Crystal & Symmetry & Case & Theory & Remark & Result \\
\hline
TlCl2Br & Cm & at 4.5 GPa & r2SCAN+D3(BJ) & without LO-TO splitting & highest zone-center phonon 267 cm-1 \\
LiCdAlTe3 & Cm & - & hybrid DFT (HSE06) & - & calculated band gap 2.18 eV \\